Computed values

rVV10 predicts that a sheet of HfZrS2Te2 (space group Cm) (2 layers) has a N(E) within ~0.2 eV of E_F of 0.142 states/eV per atom.
MS0 gives the (010) surface of MgLa2Pt2Al3 (space group Cm) (10.8 Å film) a N(E) within ~0.2 eV of E_F of 0.628 states/eV per atom.
TASK predicts that a (110)-oriented film of Ru2MnTa3 (ca. 9 Å thick) (remark: doubtful) has a N(E) within ~0.2 eV of E_F of 0.633 states/eV per atom.
mBEEF gives the (100) surface of BaMg5Ga2 (space group Immm) (11.2 Å film) a N(E) within ~0.2 eV of E_F of 0.469 states/eV per atom.